Computed values

orthorhombic TiCu₂ (space group Cmcm) | r2SCAN+D3(BJ)-ATM | calculated band gap 0.00 eV